First-principles data

- Zr3Rh2AuAl3 in P-62m: r2SCAN cell volume per atom 17.7 Å^3/atom
- Ag3AsO4 in P-43n, #218, Na substitutional on As, 1 in every 4 substituted: r2SCAN a 6.085 Å, mean distance between the dopant and its 4 nearest neighbours 2.175 Å, ΔV/V (per-atom volumes) -2.639 %
- SnGeSi3 in C2/m, neutral Si vacancy (next to 1 Ge and 3 Sn), 30-atom cell: HSE06 electronic density of states near the Fermi level (within about 0.4 eV) 0.166 states/eV per atom
- SrO2, (100) slab, about 10 Å thick, with sulfur in place of the outermost oxygen: HSE06 electron affinity (EA) 2.70 eV
- NbPd3Zn2 in P4/mmm, (110) surface, 6.0 Å film: PBEsol electronic density of states near the Fermi level (within about 0.2 eV) 0.551 states/eV per atom
- Au3Sn2Bi2 in C2/m, #12, (110) slab, 4.0 Å thick layer: HSE06 (remark: doubtful) electronic density of states near the Fermi level (within about 0.2 eV) 0.309 states/eV per atom
- ordered HfTaSe3.5Te0.5 in Pm, #6, neutral Ta monovacancy (site 2 of 2), 24-atom supercell, referenced to the pure elements: HSE06+D3(BJ) (remark: doubtful: it includes the strain energy of another functional's geometry) E_f 3.32 eV
- KPrS2 in R-3m, #166, (11-20) slab, 4.1 Å thick layer: HSEsol magnetic moment per atom 0.50 μB/atom
- AcHO2 in P2_1, #4, (100) slab, 17.0 Å thick layer: rMGGAC E_vac − E_VBM 4.60 eV
- MgCdTi2N4 in Pc: PET-OMat-S+D3(BJ) (machine-learned potential) (remark: doubtful: the cell and its end members may not have kept one structure) E_mix (ref. CdTiN2 and MgTiN2, both Pna21) 28.61 meV per atom
- BaAu2GaAl in I-4m2, neutral Al-on-Ba antisite, 25-atom cell: HSE06 electronic density of states near the Fermi level (within about 0.4 eV) 0.385 states/eV per atom
- CaZnAs in C2/m, (010) surface, 12.6 Å film: r²SCAN+SOC (remark: doubtful: it includes the strain energy of another functional's geometry) surface energy 0.70 J/m²